formula & space group & functional & result \\
\hline
Nb2PdAl3 & P63/mmc & r2SCAN meta-GGA & average QTAIM charge of Nb 0.51 e; average QTAIM charge of Pd -3.00 e; average QTAIM charge of Al 0.66 e \\
Rh5Zn2Al & I4/mmm & r2SCAN meta-GGA & average QTAIM charge of Rh -0.57 e; average QTAIM charge of Zn 0.40 e; average QTAIM charge of Al 2.04 e \\